{"compound": "trigonal strontium zinc tantalate(0001)", "space_group": "P-3m1, #164", "system": "outermost layer a half-occupied layer of Zn, subsurface Sr", "method": "DFT-r2SCAN", "outward relaxation of surface Zn atoms relative to the slab center [angstrom]": -0.63}
{"compound": "tetragonal AgIn3As2S2(1 1 2)", "space_group": "P-4m2, #115", "system": "outermost layer S (out of AsS), subsurface In, As (out of AsS) and AgIn", "method": "r²SCAN+rVV10", "outward relaxation of surface S atoms relative to the slab center [angstrom]": -0.39}
{"compound": "tetragonal Ba3GeO(0 0 1)", "space_group": "I4/mcm, #140", "system": "outermost layer a half-occupied layer of Ba2O, subsurface BaGe", "method": "r²SCAN+rVV10", "outward relaxation of surface Ba atoms relative to the slab center [angstrom]": 0.00, "outward relaxation of surface O atoms relative to the slab center [angstrom]": -0.29}
{"compound": "AlB2-type chromium diboride(10-11)", "system": "outermost layer B, subsurface Cr", "method": "DFT-r2SCAN", "outward relaxation of surface B atoms relative to the slab center [angstrom]": -0.05}
{"compound": "Cu3VTe3S", "space_group": "R3m", "system": "(11-20) surface, ending in CuTe over CuVTeS", "method": "DFT-r2SCAN", "outward relaxation of surface Cu atoms relative to the slab center [angstrom]": -0.31, "outward relaxation of surface Te atoms relative to the slab center [angstrom]": 0.00}
{"compound": "orthorhombic CaMg2Rh(1 0 0)", "space_group": "Pnma, #62", "system": "outermost layer Ca, subsurface Rh", "method": "DFT-r2SCAN", "outward relaxation of surface Ca atoms relative to the slab center [angstrom]": -0.15}
{"compound": "CuHPO4", "space_group": "R-3", "system": "(02-21) surface, ending in O (out of CuO) over H, 3 O, P, Cu (out of CuO), O, O, HPO, CuO, Cu, HPO, O, 2 O, 2 O, O, HPO, Cu, CuO, HPO, O, O and CuO", "method": "DFT-r2SCAN", "outward relaxation of surface O atoms relative to the slab center [angstrom]": -1.14}
{"compound": "NaY3SiS7", "space_group": "P63", "system": "(11-20) surface, ending in half a plane of Na2Si2S2 over 2 S", "method": "DFT-r2SCAN", "outward relaxation of surface Si atoms relative to the slab center [angstrom]": -1.05, "outward relaxation of surface S atoms relative to the slab center [angstrom]": -0.15, "outward relaxation of surface Na atoms relative to the slab center [angstrom]": 0.35}
{"compound": "bcc vanadium(2 1 1)", "system": "outermost layer a half-occupied layer of V, subsurface V", "method": "DFT-r2SCAN", "outward relaxation of surface V atoms relative to the slab center [angstrom]": -0.26}
{"compound": "trigonal BaAg2MgV2O8(11-20)", "space_group": "P-3, #147", "system": "outermost layer a half-occupied layer of O, subsurface a half-occupied layer of O and O", "method": "DFT-r2SCAN", "outward relaxation of surface O atoms relative to the slab center [angstrom]": -0.04}
{"compound": "rhombohedral sodium indate(10-14)", "space_group": "R-3m, #166", "system": "outermost layer O, subsurface NaIn", "method": "DFT-r2SCAN", "outward relaxation of surface O atoms relative to the slab center [angstrom]": 0.00}
{"compound": "monoclinic nickel perrhenate(0 0 1)", "space_group": "C2/m, #12", "system": "outermost layer O, subsurface Re", "method": "r²SCAN+U+rVV10", "outward relaxation of surface O atoms relative to the slab center [angstrom]": -0.05}